First-principles data

Compound	Symmetry	System	Functional	E_surf [J/m^2]
AlCa2Pd3	R-3m, #166	(20-25) surface	r2SCAN	1.09
Cd2InPd5	I4/mmm, #139	(114) surface	r²SCAN+rVV10	1.47
La3O6Pb	C2/c, #15	(110) surface	r2SCAN	0.70
P4S3	Pnma, #62	(011) surface	r²SCAN+rVV10	0.15
Ni4V2O9	P-3c1	(0001) surface	r²SCAN+U	1.15
HfN6Zr5	C2/m, #12	(131) surface	r2SCAN	1.58
triplite FMn2O4P	-	(10-1) surface	r²SCAN+U	0.63
Ca3Al3N5	P-1	(-121) surface	r2SCAN	1.27
BrSbSe	Pnma, #62	(301) surface	r²SCAN+rVV10	0.22
HfReTa	Imma, #74	(121) surface	r2SCAN	2.97
BiSbTe3	P2/m, #10	(001) surface	r²SCAN+rVV10	0.16
A15 SiV3	Pm-3n, #223	(221) surface	r2SCAN	2.63
Cs2ZnZrSe4	Fddd	(012) surface	r²SCAN+rVV10	0.24
CuOZr6	P-1, #2	(1-11) surface	r2SCAN	1.73
O4PbSr2	Pbam, #55	(111) surface	r2SCAN	0.81
Ti5Sn2	R-3m	(11-20) surface	r2SCAN	1.54